Simulation summary

MnSiO3 (R-3, no. 148) by HISS (remark: without LO-TO splitting) => highest phonon wavenumber at q = 0 (without LO–TO splitting) 831 cm⁻¹
TaCu3Al2 (P4/mmm) by PBEsol (remark: without LO-TO splitting) => highest phonon wavenumber at q = 0 (without LO–TO splitting) 310 cm⁻¹
BaGeF (R-3m, no. 166) by SevenNet-0 (machine-learned potential) (remark: without LO-TO splitting) => highest phonon wavenumber at q = 0 (without LO–TO splitting) 221 cm⁻¹
Ba4Te3O (Pm-3m, no. 221) by PET-MAD-S 1.6+D3(BJ) (machine-learned potential) (remark: without LO-TO splitting) => highest phonon wavenumber at q = 0 (without LO–TO splitting) 137 cm⁻¹
MgB2GeN4 (I-42m), +2.4% uniaxial strain along [100], other dimensions held by PBEsol (remark: without LO-TO splitting) => highest phonon wavenumber at q = 0 (without LO–TO splitting) 902 cm⁻¹
Zn5Se4Te (I-4m2) by PET-OMAD-S+D3(BJ) (machine-learned potential) (remark: without LO-TO splitting) => highest phonon wavenumber at q = 0 (without LO–TO splitting) 240 cm⁻¹
CaBeF4 (I41/a) by r2SCAN (remark: without LO-TO splitting) => highest phonon wavenumber at q = 0 (without LO–TO splitting) 790 cm⁻¹
Nb4Mo3Ru (Pmmm, no. 47) by PBEsol (remark: without LO-TO splitting) => highest phonon wavenumber at q = 0 (without LO–TO splitting) 258 cm⁻¹